First-principles data

Within r2SCAN meta-GGA, tetragonal MgLiRbF$_{4}$ (P4/mmm, tetragonal) (remark: doubtful) is found to have a hole effective mass (harmonic mean over directions) of 4.340 mₑ.
Within GFN1-xTB (tight binding), α-Si3N4 (P31c) (+1.5% biaxial strain in the (11-20) plane) (remark: doubtful) is found to have a hole effective mass (harmonic mean over directions) of 3.442 mₑ.
Cd2ZnSeTe2 (P3m1) (-0.75% biaxial strain in the (0001) plane) was studied in DFT (PBE), where its hole effective mass (harmonic mean over directions) equals 0.154 mₑ, its strain energy equals 0.571 meV per atom and its average in-plane stress (tensile positive) equals -0.611 GPa.
Within r2SCAN meta-GGA, YLaAl2O6 (P-3m1, trigonal) (at the lattice parameters of YLuAl2O6) is found to have a hole effective mass (harmonic mean over directions) of 1.698 mₑ.